Computed values

Cd2SrSb2 [P-3m1, No. 164], (11-20) facet, 7.1 Å film by GGA-PBEsol → average nearest-neighbor distance ⟨d_NN⟩ 2.922 angstrom, separation of the film's two opposite outermost atomic planes 5.149 angstrom, smallest interatomic separation 2.824 angstrom
Ag2P2TeS5 [Cm, No. 8] by PET-OMat-S (machine-learned potential) → volume per atom 25 A^3/atom
Ge5Si3 [P3m1, No. 156], neutral Ge vacancy (V(Ge)) (site 5 of 5), 32-atom cell by HSEsol (remark: doubtful: the moment doesn't fit the electron count, so bands are partly filled on this k-mesh) → calculated energy of the lowest unoccupied state relative to the highest occupied state 0.000 eV, total magnetization of the cell 0.500 μ_B, highest spin moment of any atom 0.089 μ_B
rock-salt HfN [Fm-3m], (001) surface, 13.6 Å film by GGA-PBEsol → DOS near E_F (about ±0.2 eV) 0.278 states/eV per atom
Zn2SeTe [P3m1], (11-20) surface, 6.1 Å film by DFT-LDA → IP 5.8 eV
GaLaBaO4 [I4mm, No. 107], neutral Ga vacancy (V(Ga)), 35-atom cell by GGA-PBE → total magnetization of the cell 2.999 μ_B, highest spin moment of any atom 0.265 μ_B
InScS3 [Cm, No. 8], (010) facet, 7.6 Å film by r2SCAN meta-GGA → electron affinity 4.8 eV
Ge2SSe [Pmc21], sheet, 1 layer by optB86b-vdW (remark: doubtful: it includes the strain energy of another functional's geometry) → cleavage energy E_cl 0.6 J m⁻²
rock-salt VC [Fm-3m], (001) surface, 18.8 Å film by DFT-LDA → WF 4.6 eV; vs expt.: VC (Fm-3m): work function = 3.8 eV
Ge2Si3 [P-1, No. 2], neutral Ge vacancy (V(Ge)) (next to 1 Ge and 3 Si), 30-atom cell, Ge-rich by GGA-PBEsol (remark: doubtful) → E_f 3.2 eV
Al6GaP7 [Cm, No. 8], neutral P vacancy (V(P)) (site 6 of 7), 42-atom cell, from the pure elements by PET-OMat-S (machine-learned potential) → E_f 3.7 eV
LiNa2Te3 [Cmcm, No. 63] by GGA-PBEsol → formation energy from the elements -0.7 eV per atom
IrRhNiAl3 [P4mm], (110) surface, 8.4 Å film by GGA-PBE → average nearest-neighbor distance ⟨d_NN⟩ 2.519 angstrom, separation of the film's two opposite outermost atomic planes 6.600 angstrom, smallest interatomic separation 2.433 angstrom
AgAlSeTe [Cc] by PET-OMat-S (machine-learned potential) → formation energy from the elements -0.5 eV per atom
hexagonal Na3P, (0001) facet, 4.4 Å film by GGA-PBE → average nearest-neighbor distance ⟨d_NN⟩ 2.894 angstrom, separation of the film's two opposite outermost atomic planes 2.920 angstrom, smallest interatomic separation 2.869 angstrom
Si2GeN4 [P1, No. 1], Ga on the Ge site (Ga(Ge)) (site 2 of 4), 1 in 4 by GGA-PBE → substitution energy E_sub 1.2 eV